Computed values

Within r2SCAN+U+rVV10 shifted to the HSE06 gap, Cs3MnBr7 (cesium manganese bromide) (P4/mbm) is found to have a calculated onset above band gap of 0.10 eV, an onset of direct absorption at 10 per μm of 1.42 eV, a direct absorption at 589 nm of 25 per μm and an efficiency of an ideal solar cell 0.5 μm thick by direct absorption of 28.9 %.
SrNiP2O8 (C2/m) was studied in r2SCAN+U shifted to the HSE06 gap, where its calculated onset above band gap equals 0.43 eV, its onset of direct absorption at 10 per μm equals 2.63 eV, its direct absorption at 589 nm equals 0.00 per μm and its efficiency of an ideal solar cell 0.5 μm thick by direct absorption equals 10.4 %.
the Ti-Pt-Bi compound Ti3Pt4Bi4 (I-42m) was studied in r2SCAN shifted to the HSE06 gap, where its calculated onset above band gap equals 0.68 eV, its onset of direct absorption at 10 per μm equals 1.55 eV, its direct absorption at 589 nm equals 76 per μm and its efficiency of an ideal solar cell 0.5 μm thick by direct absorption equals 13.0 %.
Within r2SCAN+rVV10 shifted to the HSE06 gap, PtCs2As2S6 (P-3) is found to have a calculated onset above band gap of 0.65 eV, an onset of direct absorption at 10 per μm of 2.38 eV, a direct absorption at 589 nm of 0.00 per μm and an efficiency of an ideal solar cell 0.5 μm thick by direct absorption of 12.1 %.
Ba5Sb2 (barium antimonide) (C2/c) was studied in r2SCAN+rVV10 shifted to the HSE06 gap, where its calculated onset above band gap equals 0.04 eV, its onset of direct absorption at 10 per μm equals 0.59 eV, its direct absorption at 589 nm equals 26 per μm and its efficiency of an ideal solar cell 0.5 μm thick by direct absorption equals 0.8 %.
Within r2SCAN+U shifted to the HSE06 gap, Fe2OF3 (Cm) is found to have a calculated onset above band gap of 0.06 eV, an onset of direct absorption at 10 per μm of 2.98 eV, a direct absorption at 589 nm of 0.012 per μm and an efficiency of an ideal solar cell 0.5 μm thick by direct absorption of 17.4 %.
PmBi2PuO8 (C2/m) was studied in r2SCAN shifted to the HSE06 gap (remark: 4f levels left out), where its calculated onset above band gap equals 0.20 eV, its onset of direct absorption at 10 per μm equals 2.69 eV, its direct absorption at 589 nm equals 0.00 per μm and its efficiency of an ideal solar cell 0.5 μm thick by direct absorption equals 15.6 %.
Within r2SCAN+U shifted to the HSE06 gap, NiNb3P6O24 (P1) is found to have a calculated onset above band gap of 0.05 eV, an onset of direct absorption at 10 per μm of 2.61 eV, a direct absorption at 589 nm of 0.88 per μm and an efficiency of an ideal solar cell 0.5 μm thick by direct absorption of 18.2 %.
CrCsP2Se4S3 (C2) was studied in r2SCAN+rVV10 shifted to the HSE06 gap, where its calculated onset above band gap equals 0.07 eV, its onset of direct absorption at 10 per μm equals 2.99 eV, its direct absorption at 589 nm equals 0.00 per μm and its efficiency of an ideal solar cell 0.5 μm thick by direct absorption equals 7.7 %.
Fe6OF11 (Amm2) was studied in r2SCAN+U shifted to the HSE06 gap, where its calculated onset above band gap equals 1.41 eV, its onset of direct absorption at 10 per μm equals 3.50 eV, its direct absorption at 589 nm equals 0.040 per μm and its efficiency of an ideal solar cell 0.5 μm thick by direct absorption equals 6.7 %.
Y2Se3 (P21/m) was studied in r2SCAN+rVV10 shifted to the HSE06 gap, where its calculated onset above band gap equals 0.44 eV, its onset of direct absorption at 10 per μm equals 3.17 eV, its direct absorption at 589 nm equals 0.00 per μm and its efficiency of an ideal solar cell 0.5 μm thick by direct absorption equals 9.3 %.
C6H8Cu2Mo3N6O10 (P-1) was studied in r2SCAN+rVV10 shifted to the HSE06 gap, where its calculated onset above band gap equals 0.00 eV, its onset of direct absorption at 10 per μm equals 2.92 eV, its direct absorption at 589 nm equals 0.00 per μm and its efficiency of an ideal solar cell 0.5 μm thick by direct absorption equals 8.5 %.